Calculated properties

| crystal | symmetry | case | method | formation energy [eV/atom] |
|---|---|---|---|---|
| AuCrO2 | R-3m | - | r2SCAN+U | -1.58 |
| SrHgF4 | I41/amd | - | r2SCAN+rVV10 | -2.96 |
| RbCuZrS3 | Cmcm | - | r2SCAN+rVV10 | -1.51 |
| HBr2 | P-1 | - | r2SCAN+rVV10 | -0.17 |
| LaCuP | P-6m2 | - | DFT-LDA | -1.03 |
| Al2O2ClF | P-1 | - | r2SCAN+rVV10 | -3.12 |
| Ca6N3IBr2 | P-3m1 | - | r2SCANh | -1.55 |
| Ba2Sn3O7(OH)2 | P-1 | - | r2SCAN+rVV10 | -2.07 |
| Mn3O4F | Cmcm | - | r2SCAN+U | -2.06 |
| LiLa2FeO6 | I4/m | - | DFT (PBE) | -2.51 |
| CsPbBiF6 | C2/m | - | r2SCAN meta-GGA | -2.67 |
| Cu2NiO3 | C2/c | - | r2SCAN meta-GGA | -0.86 |
| CaMn2N2 | P-3m1 | - | r2SCAN+rVV10 | -0.79 |
| CsNaP3 | Fmmm | - | HSEsol | -0.44 |
| SrLaCuCoO5 | Pmm2 | - | r2SCAN meta-GGA | -2.25 |
| Sr2Hf2Ta2O11 | P21/m | - | HSE06 hybrid DFT | -3.29 |
| Co2Ni | Immm | - | r2SCAN meta-GGA | 0.02 |
| YAgS2 | R-3m | - | DFT (PBEsol) | -1.33 |
| TiAl2 | I41/amd | spin polarisation off | r2SCAN meta-GGA | -0.47 |
| CaPdZn | Pnma | - | r2SCAN meta-GGA | -0.64 |
| MnInGaO4 | R3m | - | r2SCAN+U+rVV10 | -2.03 |
| Ti4Co2N | Fd-3m | - | r2SCAN meta-GGA | -0.82 |
| RhBeAl | P4/nmm | - | r2SCAN meta-GGA | -0.65 |
| LiV2O4 | P41 | - | r2SCAN+U | -2.49 |